Simulation summary

According to ωB97M-V//r2SCAN+rVV10, the reaction Zr* + 2 GaCl3(g) → [2 Ga in Zr's place, with 2 Cl adsorbed]* + ZrCl4(g) at a top Zr atom (originally bonded to 6 O) on clean monoclinic ZrO₂(1̄11) surface (surface unit cell of 1.33 nm²) (remark: not checked against measurements) has an energy change of the conversion reaction of -0.73 eV.